Simulation summary

Formula  Symmetry  Case  Method  Maximum dynamically screened moment of a d shell in the paramagnetic state [μ_B]  Largest instantaneous d-shell magnetic moment [μ_B]
CoFe  Pm-3m  Rh replacing Fe, 1 in 16  PBEsol+DMFT  2.354  2.640
BaMnO3 (barium manganite)  R3m  neutral O vacancy (site 1 of 3), 30-atom cell  PBEsol+DMFT  3.767  3.877